Crystal; System; Functional; Remark; Result
one N atom on free-standing graphene with a divacancy whose 4 rim atoms each carry one H; at its landing site; r2SCAN+rVV10; an electronic state is unsure; "largest antiparallel local magnetic moment (magnitude, within the PAW sphere) 0.16 μ_B; maximum atomic magnetic moment, absolute value integrated over the PAW sphere 0.56 μ_B"
one H₂ molecule on free-standing monolayer 1H-MoS₂ with a hole of one ring (three Mo and three S columns); chemisorbed; HSE06-D3(BJ) on r2SCAN+rVV10 geometries; one such state, which may not be the lowest; "largest antiparallel local magnetic moment (magnitude, within the PAW sphere) 0.74 μ_B; maximum atomic magnetic moment, absolute value integrated over the PAW sphere 0.74 μ_B; calculated Γ-point band gap (72-atom sheet supercell) 0.93 eV"